First-principles data

Q: What does PET-OMat-S (machine-learned potential) give for GeSiCSn (space group P3m1, no. 156)?
A: The ΔH_f is 0.38 eV atom⁻¹.

Task: estimate the SevenNet-l3i5 (machine-learned potential) result for NaTl (space group Fd-3m).
Answer: ΔH_f -0.13 eV atom⁻¹
In the lab, NaTl (Fd-3m) shows a formation enthalpy of -9 kcal/mol (298 K).

Q: What does rev-vdW-DF2 give for B6N5Sb (space group Cm, no. 8)?
A: The ΔH_f is -0.71 eV atom⁻¹.

Task: estimate the PET-OMAD-S (machine-learned potential) result for the yttrium tin nitride Y3Sn6N11 (space group P4bm, no. 100).
Answer: ΔH_f -0.22 eV atom⁻¹

Task: estimate the WC result for the hafnium niobium tungsten carbide HfNbWC3 (space group P3m1, no. 156) (remark: doubtful: it includes the strain energy of another functional's geometry).
Answer: ΔH_f -0.54 eV atom⁻¹

Q: What does SCAN give for AlGaB2P4 (space group P-42m) (remark: doubtful: it includes the strain energy of another functional's geometry)?
A: The ΔH_f is -0.29 eV atom⁻¹.

Q: What does r2SCAN give for lanthanum orthotantalate (LaTaO4) (space group P-4m2, no. 115) (remark: doubtful: it includes the strain energy of another functional's geometry)?
A: The ΔH_f is -3.20 eV atom⁻¹.

Task: estimate the MS2 result for the indium gallium antimonide In2GaSb3 (space group P3m1, no. 156) (remark: doubtful: it includes the strain energy of another functional's geometry).
Answer: ΔH_f -0.07 eV atom⁻¹